{"formula": "amorphous form of InGaZnO4", "case": "O atom (bonded to 2 In and 1 Ga at 1.95 to 2.13 Å), pristine structure from quench run 8", "xc": "HSE06 on r2SCAN geometries", "remark": "such values missed their lab check; a learned potential made the glass", "quadrupole coupling C_Q of ¹⁷O [MHz]": 3.11}